Calculations on MgGa$_{2}$Te$_{4}$ in R-3m, #166 with r2SCAN+rVV10 yield an average phonon frequency of the Mg atoms of 217 cm-1, an average phonon frequency of the Ga atoms of 155 cm-1 and an average phonon frequency of the Te atoms of 100 cm-1.
Calculations on KNb3O8 in Cmcm with DFT-r2SCAN yield an average phonon frequency of the K atoms of 112 cm-1, an average phonon frequency of the Nb atoms of 261 cm-1 and an average phonon frequency of the O atoms of 429 cm-1.
Calculations on Ba$_{5}$Sb$_{4}$ in Cmce, #64 with r2SCAN+rVV10 yield an average phonon frequency of the Ba atoms of 76 cm-1 and an average phonon frequency of the Sb atoms of 88 cm-1.
Calculations on α-As$_{2}$Se$_{3}$ with r2SCAN+rVV10 yield an average phonon frequency of the As atoms of 163 cm-1 and an average phonon frequency of the Se atoms of 135 cm-1.
With DFT-r2SCAN, we obtain for 211 MAX phase V$_{2}$AlC an average phonon frequency of the V atoms of 290 cm-1, an average phonon frequency of the Al atoms of 276 cm-1 and an average phonon frequency of the C atoms of 653 cm-1.
With r2SCAN+rVV10, we obtain for C$_{4}$H$_{4}$BrN$_{2}$NaO$_{3}$ in C2/c, #15 an average phonon frequency of the Na atoms of 183 cm-1, an average phonon frequency of the C atoms of 941 cm-1, an average phonon frequency of the O atoms of 504 cm-1, an average phonon frequency of the N atoms of 748 cm-1, an average phonon frequency of the H atoms of 1665 cm-1 and an average phonon frequency of the Br atoms of 83 cm-1.
Calculations on Ag$_{2}$PtF$_{6}$ in R-3, #148 with r2SCAN+rVV10 yield an average phonon frequency of the Ag atoms of 82 cm-1, an average phonon frequency of the Pt atoms of 190 cm-1 and an average phonon frequency of the F atoms of 318 cm-1.
With DFT-r2SCAN, we obtain for YZn$_{12}$ in I4/mmm, #139 an average phonon frequency of the Y atoms of 142 cm-1 and an average phonon frequency of the Zn atoms of 136 cm-1.
With r2SCAN+rVV10, we obtain for rock-salt RbCl in Fm-3m, #225 an average phonon frequency of the Rb atoms of 76 cm-1 and an average phonon frequency of the Cl atoms of 119 cm-1.
With r2SCAN+U, we obtain for Ba$_{3}$CoSb$_{2}$O$_{9}$ in P-3m1, #164 a first moment of the normalized phonon density of states of 294 cm-1, a Debye temperature from the mean phonon frequency of 564 K, a max. phononic bandgap width of 31 cm-1, a vibrational zero-point energy of 54.6 meV per atom and a constant-volume specific heat capacity at 298 K of 0.359 kJ/(kg K).
Calculations on LaCo$_{2}$As$_{2}$ in I4/mmm, #139 with DFT-r2SCAN yield an average phonon frequency of the La atoms of 106 cm-1, an average phonon frequency of the Co atoms of 184 cm-1 and an average phonon frequency of the As atoms of 180 cm-1.
With DFT-r2SCAN, we obtain for BiCuSnS$_{4}$ in Imma, #74 a first moment of the normalized phonon density of states of 172 cm-1, a Debye temperature from the mean phonon frequency of 329 K, a max. phononic bandgap width of 0 cm-1, a vibrational zero-point energy of 31.9 meV per atom and a constant-volume specific heat capacity at 298 K of 0.314 kJ/(kg K).